1. super-Cmcm InSb: r2SCAN (remark: doubtful: this method may have relaxed the cell to another structure than the given one) electronic density of states near the Fermi level (within about 0.4 eV) 0.374 states/eV per atom
2. CrRu2Zn (P4/mmm, No. 123): LDA electronic density of states near the Fermi level (within about 0.4 eV) 0.888 states/eV per atom
3. ZrTa2NbN4 (P-6m2, No. 187), neutral Nb monovacancy (V_Nb), 32-atom simulation cell: HISS electronic density of states near the Fermi level (within about 0.4 eV) 0.238 states/eV per atom
4. HfNb4WC4 (P-1, No. 2): HISS electronic density of states near the Fermi level (within about 0.4 eV) 0.312 states/eV per atom
5. ScHf3Al8 (P3m1, No. 156), neutral N at an interstitial site (N_i), 36-atom simulation cell: AM05 electronic density of states near the Fermi level (within about 0.4 eV) 0.392 states/eV per atom
6. AuAg2In (P-3m1, No. 164), neutral In on the Au site (In_Au), 36-atom simulation cell: HSE06 (remark: doubtful) electronic density of states near the Fermi level (within about 0.4 eV) 0.280 states/eV per atom
7. Fe3O4 (Amm2), Bi substituting for Fe (site 1 of 2), 1 in 18: r2SCAN electronic density of states near the Fermi level (within about 0.4 eV) 0.238 states/eV per atom, spin polarization ratio near the Fermi energy -10.05 %, net spin magnetisation per cell 5.001 μB, maximum site-projected spin moment 3.904 μB
8. Y3CuAl3 (P-1, No. 2), neutral Cu on the Al site (Cu_Al) (next to 3 Cu), 28-atom simulation cell: HSE06 electronic density of states near the Fermi level (within about 0.4 eV) 0.587 states/eV per atom
9. BaPdZn2 (R3m, No. 160), substitutional Ga on the Zn site (Ga_Zn) (site 2 of 2), 1 of 16 replaced: r2SCAN+SOC electronic density of states near the Fermi level (within about 0.4 eV) 0.521 states/eV per atom
10. Pt2Si3 (P63/mmc): HSE06 electronic density of states near the Fermi level (within about 0.4 eV) 0.214 states/eV per atom
11. MoAl5 (C2/c), Mn substituting for Mo, 1 in 6: r2SCAN electronic density of states near the Fermi level (within about 0.4 eV) 0.271 states/eV per atom, spin polarization ratio near the Fermi energy 7.23 %, net spin magnetisation per cell 1.764 μB, maximum site-projected spin moment 2.756 μB
12. PtPdNi3 (C2/m), Au substituting for Pd, 1 in 6: optB86b-vdW electronic density of states near the Fermi level (within about 0.4 eV) 1.483 states/eV per atom, spin polarization ratio near the Fermi energy -52.85 %, net spin magnetisation per cell 15.84 μB, maximum site-projected spin moment 0.763 μB
13. Sr4Pd5Zn3 (P-6m2): PBEsol electronic density of states near the Fermi level (within about 0.4 eV) 0.373 states/eV per atom
14. AuCu4Ag2In2 (C2/m): r2SCAN electronic density of states near the Fermi level (within about 0.4 eV) 0.258 states/eV per atom
15. FeIrO4 (I4_1md, No. 109): mBEEF electronic density of states near the Fermi level (within about 0.4 eV) 0.365 states/eV per atom, maximum site-projected spin moment 1.218 μB
16. CaMg6Cu6 (C2/m, No. 12), substitutional Fe on the Cu site (Fe_Cu) (site 2 of 2), 1 of 12 replaced: r2SCAN electronic density of states near the Fermi level (within about 0.4 eV) 0.402 states/eV per atom, spin polarization ratio near the Fermi energy -2.69 %, net spin magnetisation per cell 2.657 μB, maximum site-projected spin moment 2.972 μB
17. Mg11YCu (C2/m, No. 12), substitutional Li on the Mg site (Li_Mg) (next to 1 Cu, 9 Mg and 2 Y), with 2.27% lithium: HSE06 (remark: doubtful) electronic density of states near the Fermi level (within about 0.4 eV) 0.426 states/eV per atom
18. Ni2CuAl3 (P21/m): vdW-DF2 electronic density of states near the Fermi level (within about 0.4 eV) 0.288 states/eV per atom
19. Nb6C5N (P-31m), neutral N-on-C antisite (site 3 of 3), 36-atom cell: PBEsol electronic density of states near the Fermi level (within about 0.4 eV) 0.413 states/eV per atom
20. Ta6CrGa (Pm-3, No. 200): AM05 electronic density of states near the Fermi level (within about 0.4 eV) 0.827 states/eV per atom, spin polarization ratio near the Fermi energy -11.44 %, maximum site-projected spin moment 1.229 μB
21. BaRuO3 (P6_3mc, No. 186), substitutional F on the O site (F_O), with 16.7% fluorine: HSE06 electronic density of states near the Fermi level (within about 0.4 eV) 0.222 states/eV per atom
22. Mn5Si3-type Y5Si3, substitutional Ni on the Si site (Ni_Si), 1 of 12 replaced: HSE12 electronic density of states near the Fermi level (within about 0.4 eV) 0.437 states/eV per atom
23. HfTa4VC4 (P2/m, No. 10), substitutional S on the C site (S_C) (next to 2 Hf, 3 Ta and 1 V), 1 of 16 replaced: AM05 electronic density of states near the Fermi level (within about 0.4 eV) 0.372 states/eV per atom
24. In9SnBi2 (P4/mmm, No. 123): r2SCAN electronic density of states near the Fermi level (within about 0.4 eV) 0.510 states/eV per atom
25. SnSi7C2Ge6 (Imm2), neutral Cu interstitial, 32-atom cell: GFN1-xTB (tight binding) electronic density of states near the Fermi level (within about 0.4 eV) 0.249 states/eV per atom
26. Fe2AgS3 (Cmce, No. 64), substitutional Zn on the Ag site (Zn_Ag), 1 of 4 replaced: r2SCAN+rVV10 electronic density of states near the Fermi level (within about 0.4 eV) 0.682 states/eV per atom
27. Ti3MoCo2SiGe2 (Pm): HSE06 electronic density of states near the Fermi level (within about 0.4 eV) 0.370 states/eV per atom
28. Ba2Pd4SnSb3 (P-4m2, No. 115), neutral Ba monovacancy (V_Ba), 30-atom simulation cell: N12 electronic density of states near the Fermi level (within about 0.4 eV) 0.558 states/eV per atom
29. VNi3Se4 (P-43m, No. 215), substitutional Ta on the vanadium site (Ta_V), 1 of 4 replaced: PBEsol electronic density of states near the Fermi level (within about 0.4 eV) 0.849 states/eV per atom
30. Fe2CoAl4 (I4/mmm, No. 139), neutral Fe monovacancy (V_Fe), 28-atom simulation cell: r2SCAN+rVV10 (remark: doubtful: the average over energy may be far from the value at the Fermi level itself, and can even change the other way) electronic density of states near the Fermi level (within about 0.4 eV) 0.675 states/eV per atom
31. Sn5Se5S (C2/m, No. 12): optB88-vdW electronic density of states near the Fermi level (within about 0.4 eV) 0.423 states/eV per atom
32. NbV2 (Fd-3m, No. 227), substitutional Ti on the Nb site (Ti_Nb), 1 of 8 replaced: r2SCAN electronic density of states near the Fermi level (within about 0.4 eV) 1.371 states/eV per atom